{"compound": "Al2O3/GaN(0001) interface", "system": "O vacancy with added 2 F (charge 0; 0.7 Å into the amorphous Al2O3 from the interface at the Ga face (0001) of GaN; nearest its centre are F at 0.9 Å, F at 1.4 Å and Ga at 1.8 Å) in a stack", "method": "PBEsol on HSE06 geometries", "remark": "atoms' shifts narrowly missed their lab check; one small model of the interface; the glass has partly ordered", "initial-state O 1s binding-energy shift caused by the defect (one atom 2.9 Å from the defect's centre) [eV]": -0.48, "initial-state N 1s binding-energy shift caused by the defect (one atom 2.9 Å from the defect's centre) [eV]": -0.02, "initial-state O 1s binding-energy shift caused by the defect (one atom 3.0 Å from the defect's centre) [eV]": 0.03, "initial-state Ga 2p binding-energy shift caused by the defect (one atom 3.1 Å from the defect's centre) [eV]": -0.09, "initial-state Al 2p binding-energy shift caused by the defect (one atom 3.1 Å from the defect's centre) [eV]": -0.17, "initial-state N 1s binding-energy shift caused by the defect (one atom 3.2 Å from the defect's centre) [eV]": 0.02}
{"compound": "gaseous Rh(C8H13O3)3 (C8H13O3 has SMILES CC([O-])=CC(=O)OC(C)(C)C)", "system": "from the crystal with space group P21/c, 4 formula units per primitive cell, hypothetical packing copied from the Fe analogue", "method": "rev-vdW-DF2", "dipole moment [D]": 3.43, "mean Rh-O bond length [Å]": 2.006}
{"compound": "polar Pca2₁ phase of HfO2 with 6.25 cat.% Si and 6.25 cat.% Sn", "system": "stress-free boundary conditions, one quasirandom Hf28Si2Sn2O64 simulation cell, whole-cell polarization switching that swaps polar and spacer layers", "method": "DFT (LDA)", "remark": "not checked against measurements; the polar phase is strongly distorted; the band's highest image may be no saddle", "switching barrier [meV per formula unit]": 46.2}
{"compound": "water-induced Si–N bond scission in aqueous Si(NH2)3-N(CH3)SiH3 (a molecular model of SiCN)", "system": "associative mechanism, in pure water, 3 extra water molecules treated explicitly", "method": "ωB97M-V/SMD//B3LYP-D4", "remark": "this method missed its lab check", "electronic energy of the second intermediate relative to the separated reactants (adduct) [kJ/mol]": -62.5, "electronic energy of the third transition state relative to the separated reactants (Si-O forms) [kJ/mol]": -5.0}
{"compound": "AlN(10-10) surface with one OH on every surface Al atom and one H on every surface N atom", "system": "etch step *Al + *OH + HI(g) → *Al-I + H2O(g) (HI turning OH into H2O), simulation cell of 0.93 nm²", "method": "r2SCAN+rVV10", "remark": "the surface is metastable, as it has a lower form", "Al-I distance in the product between the atoms that were meant to bond [Å]": 4.00}
{"compound": "gas-phase ion-pair formation e⁻ + Ru(acac)2(cod) → Ru(acac)2⁻ + cod⁺ + e⁻", "system": "acac: acetylacetonato, cod: 1,5-cyclooctadiene", "method": "B2GP-PLYP-D3(BJ)//ωB97X-D3(BJ)", "remark": "not checked against measurements", "thermochemical threshold energy at 0 K [eV]": 9.77}
{"compound": "NiSi", "space_group": "#62", "system": "V_Ni–I complex, I coordination: 5 Ni + 4 Si, one Si atom shifted from Si site to Ni site", "method": "DFT (r2SCAN)", "remark": "not checked against measurements; the lowest interstitial has a host atom off its site, which may take a high barrier to reach; the small cell strains the interstitial, raising its energy", "binding energy of interstitial I to the vacancy (positive if they attract, without zero-point energy) [eV]": 2.21, "binding energy of interstitial I to the vacancy (positive if they attract, with zero-point energy) [eV]": 2.21}
{"compound": "amorphous Ga-Zn mixed oxide with a molar Ga-to-Zn ratio of 2:1", "system": "Ga atom (bonded to 4 O; 3.66 Å from the defect) at an O vacancy holding one H (charge -1; as H on metal; the missing O was bonded to 2 Ga and 1 Zn; nearest metals Ga at 1.8 Å, Ga at 1.9 Å, Ga at 3.1 Å, Ga at 3.1 Å and Zn at 3.3 Å)", "method": "DFT (r2SCAN)", "remark": "not checked against measurements; a learned potential made the glass; metals trap two of the electrons; without the cell's charged background, about 0.2 eV higher per unit of positive charge; with the core hole its sign may differ", "initial-state Ga 1s binding-energy shift (relative to its element's mean in the defect-free film) [eV]": 0.14, "initial-state Ga 1s binding-energy shift (relative to the same atom without the defect) [eV]": 0.20}
{"compound": "Ru2Al3", "space_group": "I4/mmm", "system": "S migration by the interstitial mechanism, at the highest saddle for diffusion within the (001) plane, S next to 3 Al and 2 Ru, host Al displaced off the lattice sites", "method": "DFT (r2SCAN)", "shortest S-Al distance [Å]": 2.02, "shortest S-Ru distance [Å]": 2.10, "distance of S from the nearest ideal Al site (a vacated one) [Å]": 1.18, "length of S's hop [Å]": 2.18}
{"compound": "Ir(CH2CH)(C2H4) adsorbed on Ir(100)", "method": "rev-vdW-DF2", "remark": "this method missed its lab check", "formation energy (against Ir(s), CH4(g) and H2(g)) [eV]": 2.39}
{"compound": "hexagonal BN", "system": "N-site C next to N-site C, at the measured lattice, charge -1, spin 1/2, about C2v symmetry, nucleus: N with 3 B at 1.43 to 1.46 Å, 2.53 Å from the atom with the most spin, mean of 2 alike", "method": "hybrid DFT (HSE06)", "isotropic ¹⁴N hyperfine coupling a [MHz]": 0.73, "axial ¹⁴N hyperfine coupling b (A∥ = a + 2b) [MHz]": 1.13, "quadrupole coupling eQVzz/h of ¹⁴N [MHz]": -0.42, "field-gradient asymmetry η": 0.29, "net spin on the atom (in its Voronoi cell) [electrons]": 0.021, "net p spin on the atom (in its PAW sphere) [electrons]": 0.015}
{"compound": "α-cristobalite SiO2(101) at a hydroxyl coverage of 4.9 nm⁻² (one OH per silanol Si)", "system": "reaction La-O-H* + TiCl4 → La-O-TiCl3* + HCl (next cycle's ligand exchange; following O-H* + LaCp3 → O-La(C5H5)2* + CpH and then O-La(C5H5)2* + H2O → O-La(C5H5)(OH)* + CpH and then O-La(C5H5)(OH)* + H2O → O-La(OH)2* + CpH; the grafted La is bonded to two O and two OH of the surface), in-plane supercell area of 1.63 nm²", "method": "transition-state theory on HSE06-D3(BJ)//r2SCAN+rVV10", "remark": "r2SCAN+rVV10 missed its lab check on barriers; a lower path may exist; the products lie above the transition state; the starting surface has a lower form", "log10 of the rate constant of crossing the barrier in s⁻¹ (from the adsorbed state, 100 °C)": 4.3, "log10 of the rate constant of crossing the barrier in s⁻¹ (from the adsorbed state, 200 °C)": 6.2, "log10 of the rate constant of crossing the barrier in s⁻¹ (from the adsorbed state, 300 °C)": 7.4, "log10 of the rate constant of crossing the barrier in s⁻¹ (from the adsorbed state, 400 °C)": 8.3}